Calculated properties

PBEsol gives the substitutionally Mn-doped Σ5 (310)[001] symmetric tilt GB in fcc Cu (manganese at an areal density of one atom per 0.20 nm² of interface, tensile loading normal to the interface at 0 K, no transverse strain allowed, 40-site bicrystal with a minimum width of 3.6 Å and interfaces 12 Å apart) (remark: not checked against measurements; too small to tell from the scatter between runs) a change in ideal tensile strength (ITS) with respect to the undoped grain boundary of 9.4 %.